We ran HSE06 on the (110) surface plane of monoclinic ordered InGa0.5Al0.5S3 in C2/c, No. 15 (8.3 Å film) and found that its surface formation energy is 0.37 J m⁻².
We ran PBEsol on a neutral Mn_{i} center in triclinic MnCr2S4 (manganese thiochromite) in P-1, No. 2 (28-atom cell, from the pure elements) and found that its formation energy E_f is 0.56 eV.